Simulation summary

water molecule taken up intact or as two OH groups by a loosely packed amorphous InGaZnO4 network of density 5.53 g/cm³, at a site beside a void where it rests at charge 0 as two hydroxyls, with O bonded to Ga at 1.97 Å, In at 2.15 Å, and O bonded to Ga at 1.93 Å, In at 2.16 Å, Fermi level at the conduction band minimum, against water vapour
functional: HISS
remark: a learned potential made the glass; not checked against measurements, and a related check on crystals missed; without dispersion; one site in one model
defect formation energy E^f[X^q] for q = 0: -0.77 eV

α-cristobalite SiO2(101) with 4.9 single silanols per nm², C atom (in C7H13N2Zr; bonded to H, 2 C and Zr; one of 5 alike) of the adsorbed product of the step O-Zr(C5H5)(NMe2)2* + NH3 → O-Zr(C5H5)(NH2)(NMe2)* + HNMe2 (earlier: ZrCp(NMe2)3 binds at O-H and loses NMe2 as HNMe2), coverage 0.61 per nm²
functional: r2SCAN on r2SCAN+rVV10 geometries
remark: the product may have lower forms
ground-state q_Bader(C): -0.24 e
Q_Bader of C (final state, incl. core-hole charge): -1.29 e
Bader electrons gained by the adsorbate upon core-hole creation (overestimates the charge transfer): 0.10
CLS_max − CLS_min for C 1s over like atoms (initial state): 0.19 eV